Calculated properties

[r2SCAN] PrAgGa (Imm2, No. 44) (remark: 4f moments left out): net moment = 0.00 μB per atom
[r²SCANh] BaSr15In16O40 (P1): net moment = 0.00 μB per atom
[r²SCAN+U] huntite-type HoFe3(BO3)4 (R32, No. 155) (remark: 4f moments left out): net moment = 0.00 μB per atom
[r2SCAN] KNaBi2Ti4O12 (R3, No. 146): net moment = 0.00 μB per atom